Calculated properties

compound	system	method	remark	C 1s binding energy (referenced to the vacuum level of the adsorbate-free surface, calibrated to one measured line) [eV]
bare β-Si3N4 (10-10) surface	C atom (bonded to 3 H and C; C-C 1.52 Å) of intact adsorbed ZnEt2, adsorbed at a surface density of 0.76 × 10¹⁴ per cm²	r2SCAN ΔSCF on r2SCAN+rVV10 geometries	its lab check passed, but had no case like this; at best metastable, as a reacted form is lower	289.93